Simulation summary

Compound  Case  Functional  Remark  Result
amorphous SiO2 with 4.1×10¹⁴ OH/cm²  reaction O-H* + SiH2I2 → O-SiH2I* + HI at a full inhibitor layer of (dimethylamino)trimethylsilane (bound by SiMe3(NMe2) + H* → SiC3H9* + C2H7N; 2.8 per nm²), less one molecule per cell,, 1.45 nm² cell, gas at 10 Pa  transition-state theory on r²SCAN+rVV10  not checked against measurements; from a constrained structure, not a true saddle; one patch of a glass that a learned potential made; the slab has a lower form; with estimated vibrations  activation energy for reaction out of the adsorbed state from the Arrhenius equation at 400 °C 0.87 eV; log₁₀ of the Arrhenius prefactor for the surface reaction starting from the adsorbed state, in s⁻¹, at 400 °C 12.0; decadic logarithm of the rate coefficient in s⁻¹ for reaction out of the adsorbed state at 400 °C 5.5; log10 k_r (reverse reaction, k_r in s⁻¹) at 400 °C 5.2; log10 of the probability of reaction per gas-surface collision at 400 °C -8.6
amorphous HfO2 with 6.7×10¹⁴ OH/cm²  reaction O-H* + SiH3(nBu) → O-SiH2(nBu)* + H2 (SiH3(nBu) = butylsilane), 1.19 nm² cell, gas at 10 Pa  transition-state theory on r²SCAN+rVV10  this method missed its lab check on sticking probabilities; a lower path may exist; one patch of a glass that a learned potential made  activation energy for reaction out of the adsorbed state from the Arrhenius equation at 250 °C 1.01 eV; log₁₀ of the Arrhenius prefactor for the surface reaction starting from the adsorbed state, in s⁻¹, at 250 °C 10.9; decadic logarithm of the rate coefficient in s⁻¹ for reaction out of the adsorbed state at 250 °C 1.2; log10 k_r (reverse reaction, k_r in s⁻¹) at 250 °C -6.2; log10 of the probability of reaction per gas-surface collision at 250 °C -8.9